- ScRhCd4 [F-43m]: HSE12 (remark: doubtful: the gap is so narrow that the bands may be crossed or inverted) calculated electronic band gap 0.08 eV
- Ga$_2$NAs [#115], [110], [001] shear strain component = +4.5%: HSE calculated electronic band gap 0.55 eV
- Ba2HfOS3 [Immm]: HSE calculated electronic band gap 2.62 eV
- ZnAl$_6$SnN$_8$ [#111]: HISS calculated electronic band gap 4.05 eV
- Al$_3$N$_2$P [#119]: HSE calculated electronic band gap 0.91 eV
- TiRhAs [#216]: HSE calculated electronic band gap 1.64 eV
- CaO$_2$ (calcium peroxide) [#63], +3% biaxial (001) strain at constant perpendicular cell length: HSE calculated electronic band gap 4.36 eV
- SnHg₂TeSSe [P2₁, no. 4]: WC calculated electronic band gap 1.11 eV